Computed values

NiAs-type MgSe, biaxially strained by +1.5% in the (0001) plane; AM05; strain energy: 4.043 meV/atom; average in-plane stress (σxx + σyy)/2 (tensile > 0): 2.038 GPa
ScRu2GeP (space group I4mm), on the lattice of LaRu2GeP; PET-MAD-S 1.6 (machine-learned potential) (remark: without LO-TO splitting); highest optical phonon frequency at Γ: 344 1/cm